Computed values

Compound, Symmetry, Functional, K_0 [GPa]
Pd5Hg, Cmmm, PET-OMat-S (machine-learned potential), 146